DFT results

V3S4Se2 (space group P-3m1), on the lattice of Sn3S4Se2 / hybrid DFT (HSE06) / net moment: 0.4 μB per atom
cubic BaZrO3, +1% uniaxial strain along [111], other dimensions held / DFT (PBE) (remark: doubtful) / static permittivity: 74 [observed: unstrained BaZrO3 (perovskite, Pm-3m): static permittivity 43 (298 K)]
rhombohedral CaNi4O8 (space group #166), -1.2% biaxial strain in the (0001) plane / CHGNet 0.3.0 (machine-learned potential) / energy relative to the unstrained cell: 1.874 meV/atom / mean in-plane stress, positive in tension: -1.671 GPa
dolomite (CaMgC2O6) / DFT (PBEsol) / energy of formation: -2.3 eV per atom [observed: formation enthalpy -2326.3 kJ/mol, or -2.411 eV/atom (dolomite, 298 K)]